First-principles data

With rMS-RPBEl, we obtain for Ga incorporated on the Sn sublattice (site 2 of 3) in Ge4Se2Sn3Te5 (Cm) (sublattice concentration 1/9) (remark: doubtful: it includes the strain energy of another functional's geometry) a substitution energy of 0.18 eV.
With DFT-LDA, we obtain for a freestanding sheet of niobium ditelluride (P63/mmc) (thickness of 2 layers) a density of states within about 0.2 eV of the Fermi level of 0.831 states/eV per atom.